DFT results

compound; symmetry; case; theory; remark; result
Al5P2As2Bi; R3m; (0001) biaxial strain, ε = -1%; DFT (r2SCAN); -; min. optical phonon freq. at Γ (imag. as negative) 37.55 1/cm
InAlB2P4; Pmm2; at p = 10 GPa; hybrid DFT (HSE06); -; "first-shell B bond distance (max.) 2.023 Å; relative volume change -7.466 %"
Ta2Ti2GeSi; P4mm; using the Zr2Ti2GeSi cell parameters; hybrid DFT (HSE06); -; theoretical Eg 0.00 eV
PbGe4; R3m; -; PET-OMat-S (machine-learned potential); -; B0 45 GPa
MnPbSeTe; Pmn21; -; DFT (LDA); not the ground state; formation energy -0.06 eV/atom
NbMo3Se8; P-6m2; -; HSE06+D3(BJ); -; "elastic constant C33 87.14 GPa; elastic constant C44 27.57 GPa; Poisson's ratio (Voigt–Reuss–Hill average) 0.209"
RbKPdBr4; Pmmm; -; DFT (r2SCAN); doubtful; hole effective mass (harmonic mean over directions) 3.276 m_0
ordered In0.4Ga0.6N; R3m; -; PET-OMAD-S (machine-learned potential); -; formation energy -0.30 eV/atom
Fe2Pt2Ga; C2/m; -; MACE-MPA-0 (machine-learned potential); -; volume per atom 14.1 Å³/atom
Ti3Ru4Cu; R-3m; using the Ti3Ru4Al cell parameters; DFT (r2SCAN); -; "basal-plane resistivity due to electron-phonon scattering at room temperature 26.55 μΩ-cm; e-ph resistivity at room temperature (I ∥ c) 31.99 μΩ-cm; λep 0.426; electron mean free path (EMFP) at room temperature 6.445 nm"
AuPd2Zn; I4/mmm; -; DFT (r2SCAN); -; "N(E) within ~0.2 eV of EF 0.248 states/eV per atom; mean Fermi speed 9.346 10⁵ m/s; intraband plasma frequency ωp (isotropic average) 6.182 eV; bare in-plane plasma frequency ωp,ab 5.678 eV; bare c-axis plasma frequency ωp,c 7.084 eV; mean ρ0 × λ over crystal directions 12.51 10⁻¹⁶ Ω m²"
In2GaB6; R-3m; -; SG4; -; N(E) within ~0.2 eV of EF 0.233 states/eV per atom